Formula & Space group & System & Method & Result \\
\hline
MoSe$_{2}$Te$_{2}$V & No. 156 & - & r2SCAN & N(E) within ~0.4 eV of E$_{F}$ 0.225 states/eV per atom; spin polarization P close to the Fermi level 16.03 %; maximum site-projected spin moment 1.130 μ_B \\
Ba$_{2}$H$_{2}$Se & No. 164 & (10-11) surface, 17.3 Å film & HSE06 & E$_{vac}$ − E$_{VBM}$ 3.4 eV \\